First-principles data

AgCo2F12 (P-1) by r2SCAN+U+rVV10 → magnetic moment at the Ag site -0.32 μ_B, magnetic moment at the Co site 3.14 μ_B
Fe2Pd7Cu2 (C2/m) by DFT (r2SCAN) → magnetic moment at the Fe site 3.46 μ_B, magnetic moment at the Cu site 0.06 μ_B
Cr3FeAl2 (P4mm) by DFT (r2SCAN) → magnetic moment at the Fe site 2.75 μ_B
VW2Te2Se4 (P3m1) by r2SCAN+rVV10 → magnetic moment at the V site 1.03 μ_B
NaLi2VBr6 (R3) by r2SCAN+U+rVV10 → magnetic moment at the V site 1.86 μ_B
HfTiMnRu (F-43m) by DFT (r2SCAN) → magnetic moment at the Hf site -0.18 μ_B, magnetic moment at the Ti site -0.61 μ_B, magnetic moment at the Mn site 1.67 μ_B, magnetic moment at the Ru site 0.18 μ_B
PbIr2O6 (P-31m) by DFT (r2SCAN) → magnetic moment at the Ir site 0.43 μ_B, magnetic moment at the O site 0.12 μ_B
EuScO3 (Pnma) by DFT (r2SCAN) → magnetic moment at the Eu site 5.95 μ_B